First-principles data

Q: What does r2SCAN give for the (001) face of Y$_3$ZrZn$_4$ (space group P4/mmm, tetragonal) (terminated by Y over Zn and Zr)?
A: The work function is 3.20 eV.

Task: estimate the r2SCAN result for Cr$_5$Se$_8$ (space group C2/m, monoclinic).
Answer: nearest neighbours (Cr–Se) 2.45 Å

Q: What does r2SCAN+rVV10 give for the (10-10) face of hexagonal lanthanum(III) bromide (terminated by Br over Br and La)?
A: The outer atoms move out from slab middle (Br) is 0.02 Å.

Q: What does r2SCAN+rVV10 with HSE06 band edges give for v$_{\mathrm{I}}$ in Na$_2$B$_{12}$I$_{12}$ (space group P-1, triclinic) (Wyckoff site 2i, x = 0.33, y = 0.49, z = 0.24)?
A: The transition level above valence band (+1/0) is 0.34 eV, the transition level below conduction band (+1/0) is 2.36 eV, the transition level above valence band (0/-1) is 2.68 eV and the transition level below conduction band (0/-1) is 0.02 eV.

Task: estimate the r2SCAN result for the (101) surface of CaLa2Cu2O6 (space group I4/mmm) (ending in CuO over O, from the bulk band edges).
Answer: ionization potential 4.22 eV

Q: What does r2SCAN give for the (100) face of CuSnIrS$_4$ (space group Imma, orthorhombic) (terminated by Sn over S)?
A: The work function is 4.64 eV.

Q: What does HSE06 give for the (001) face of Cd$_4$TeSe$_2$S (space group I-42m, tetragonal) (terminated by half a plane of Cd over 2 Se, from the bulk band edges)?
A: The electron affinity is 4.31 eV.

Task: estimate the HSE06 result for a configurationally random alloy of Cd$_x$Zn$_{1-x}$GeP$_2$ (x = 0.875) (space group I-42d, tetragonal).
Answer: theoretical band gap 1.72 eV